Formula & Symmetry & Case & Method & Remark & Result & measured \\
\hline
La26As13Te12Br & #146 & - & DFT-r2SCAN & - & density of states within about 0.4 eV of the Fermi level 0.505 states/eV per atom & - \\
PdCo8S8 & #139 & zinc-on-cobalt substitution (ZnCo), substituted fraction x = 1/16 & DFT-HSE06 & - & density of states within about 0.4 eV of the Fermi level 0.362 states/eV per atom & - \\
In7Pd3 & #229 & cadmium-on-indium substitution (CdIn) (4-fold site), substituted fraction x = 1/28 & DFT-r2SCAN & doubtful & density of states within about 0.4 eV of the Fermi level 0.242 states/eV per atom & - \\
AlIn2N2As & #156 & selenium-on-arsenic substitution (SeAs), substituted fraction x = 1/4 & DFT-r2SCAN & - & density of states within about 0.4 eV of the Fermi level 0.064 states/eV per atom & - \\
BaSi2 & P6/mmm & W substituting for Si, 1 in 24 & r²SCAN-L & - & density of states within about 0.4 eV of the Fermi level 0.482 states/eV per atom & - \\
double perovskite barium dysprosium niobate & - & chlorine-on-oxygen substitution (ClO), 16.7% Cl doping & DFT-PBEsol & doubtful & density of states within about 0.4 eV of the Fermi level 0.712 states/eV per atom & - \\
tungsten semicarbide & #60 & phosphorus-on-carbon substitution (PC), substituted fraction x = 1/8 & HISS & - & density of states within about 0.4 eV of the Fermi level 0.380 states/eV per atom & - \\
W2TiVO8 & Pmm2 & neutral V interstitial, 24-atom cell & DFT-PBEsol & - & density of states within about 0.4 eV of the Fermi level 0.554 states/eV per atom; spin polarisation near the Fermi level 15.90 %; net spin moment of the cell 4.684 μB; largest spin moment on one atom 1.332 μB & - \\
ZrSc3N4 & Pm-3m & P substituting for N (next to 6 Sc), 1 in 16 & DFT (LDA) & - & density of states within about 0.4 eV of the Fermi level 0.162 states/eV per atom & - \\
Al3Au4La2Si & #115 & - & DFT-HSE06 & - & density of states within about 0.4 eV of the Fermi level 0.407 states/eV per atom & - \\
Zr5N5O2 & #12 & - & DFT-HSE06 & - & density of states within about 0.4 eV of the Fermi level 0.081 states/eV per atom & - \\
CuMnSeTe & Cm & neutral Mn vacancy, 32-atom cell & DFT-PBEsol & - & density of states within about 0.4 eV of the Fermi level 0.606 states/eV per atom; spin polarisation near the Fermi level 8.89 %; net spin moment of the cell 3.752 μB; largest spin moment on one atom 3.956 μB & - \\
Au2Mn & #62 & - & AM05 & - & density of states within about 0.4 eV of the Fermi level 0.546 states/eV per atom; largest spin moment on one atom 3.843 μB & Au2Mn (tetragonal, I4/mmm): ordered moment 3.04 μB (for Mn, 290 K) \\
Sc4SiTe3 & #13 & selenium-on-tellurium substitution (SeTe) (site 1 of 3), substituted fraction x = 1/12 & HSE12 & - & density of states within about 0.4 eV of the Fermi level 0.323 states/eV per atom & - \\
WPt6Au & P4/mmm & neutral Pt-on-W antisite, 32-atom cell & DFT-PBEsol & - & density of states within about 0.4 eV of the Fermi level 0.864 states/eV per atom & - \\
Bi2In & #191 & - & DFT (LDA) & doubtful & density of states within about 0.4 eV of the Fermi level 0.555 states/eV per atom & - \\
TaTi2Sc3N6 & #12 & neutral titanium vacancy (VTi), supercell size: 36 atoms & DFT-r2SCAN & - & density of states within about 0.4 eV of the Fermi level 0.249 states/eV per atom & - \\
L12 CuAu3 & - & beryllium-on-gold substitution (BeAu), substituted fraction x = 1/24 & DFT-r2SCAN & - & density of states within about 0.4 eV of the Fermi level 0.292 states/eV per atom & - \\
Ta2Ti3Ge3 & #193 & - & DFT-r2SCAN & - & density of states within about 0.4 eV of the Fermi level 0.673 states/eV per atom & - \\
Sn3AgPd12 & #123 & antimony-on-tin substitution (SbSn) (site 1 of 2), substituted fraction x = 1/6 & HSEsol & - & density of states within about 0.4 eV of the Fermi level 0.442 states/eV per atom & - \\
Y2FePt3Si4 & C222 & Lu substituting for Y, 1 in 6 & TASK & - & density of states within about 0.4 eV of the Fermi level 0.341 states/eV per atom & - \\
Ti5WMn4 & P4/mmm & - & DFT-PBEsol & - & density of states within about 0.4 eV of the Fermi level 1.220 states/eV per atom & - \\
MgTi2Ir2Co2Al & P-4m2 & Zn substituting for Al, 1 in 4 & N12 & - & density of states within about 0.4 eV of the Fermi level 0.467 states/eV per atom; spin polarisation near the Fermi level 34.85 %; net spin moment of the cell 2.969 μB; largest spin moment on one atom 0.490 μB & - \\
HfZr2Ti5N8 & R3m & - & DFT-r2SCAN & - & density of states within about 0.4 eV of the Fermi level 0.392 states/eV per atom & - \\
Bi2AuLa & #129 & nickel-on-gold substitution (NiAu), substituted fraction x = 1/8 & DFT-r2SCAN & - & density of states within about 0.4 eV of the Fermi level 0.434 states/eV per atom & - \\
Ca2Rh3Zn & R-3m & - & HSE12s & - & density of states within about 0.4 eV of the Fermi level 0.415 states/eV per atom & - \\
ZnCa2NAs & #123 & tin-on-arsenic substitution (SnAs), substituted fraction x = 1/6 & r²SCAN+SOC & - & density of states within about 0.4 eV of the Fermi level 0.120 states/eV per atom & - \\
V5Ba5O14 & #164 & bromine-on-vanadium substitution (Br(V)) (site 1 of 3), substituted fraction x = 1/5 & MS-B86bl & - & density of states within about 0.4 eV of the Fermi level 0.322 states/eV per atom; spin polarisation near the Fermi level 58.60 %; net spin moment of the cell 1 μB; largest spin moment on one atom 0.334 μB & - \\
Al4CoRu3 & #123 & nickel-on-cobalt substitution (NiCo), substituted fraction x = 1/4 & DFT-HSE06 & - & density of states within about 0.4 eV of the Fermi level 0.462 states/eV per atom & - \\
Pt6CoMn & #123 & - & DFT-r2SCAN & not the ground state & density of states within about 0.4 eV of the Fermi level 0.730 states/eV per atom; spin polarisation near the Fermi level -2.83 %; largest spin moment on one atom 4.174 μB & - \\
Sn2TaZrS8 & #10 & - & rev-vdW-DF2 & - & density of states within about 0.4 eV of the Fermi level 0.251 states/eV per atom & - \\
Pd12Ti3Zr & #123 & - & DFT-PBEsol & - & density of states within about 0.4 eV of the Fermi level 0.809 states/eV per atom & - \\